Computed values

Zn2Hg2Se3S (C2) | r2SCAN+rVV10 | bulk modulus: 63 GPa
AlV3O6 (R-3) | r2SCAN | site magnetic moment (max.): 1.51 μ_B | magnetisation μ_0M: 0.00 T | energy of the lowest non-ferromagnetic order relative to the ferromagnetic state: -26 meV per magnetic atom